Computed values

transition-state theory on rev-vdW-DF2//r²SCAN+rVV10 (no better than guessing on published processes) gives the initial uptake of MoO2Br2 with no inhibitor on hydrogen-terminated silicon (100) (2×1, one hydrogen per dimer atom) compared to amorphous SiO2 with 4.1 OH groups per square nanometer (10 Pa precursor partial pressure) (remark: this method missed its lab check on sticking probabilities; first steps on ideal surfaces, not a film's selectivity; one patch of a glass that a learned potential made; the limits are for a further step that takes 1 s or no time; the slab has a lower form; this approach missed its lab check on selectivity) a lower limit of log10 of the uptake rate on H-terminated Si over that on SiO2 (250 °C) of -6.6, a lower limit of log10 of the uptake rate on H-terminated Si over that on SiO2 (400 °C) of -5.9, a lower limit of log10 of the uptake rate on H-terminated Si over that on SiO2 (550 °C) of -7.0, a upper limit of log10 of the uptake rate on H-terminated Si over that on SiO2 (250 °C) of -2.0, a upper limit of log10 of the uptake rate on H-terminated Si over that on SiO2 (400 °C) of -1.4 and a upper limit of log10 of the uptake rate on H-terminated Si over that on SiO2 (550 °C) of -1.1.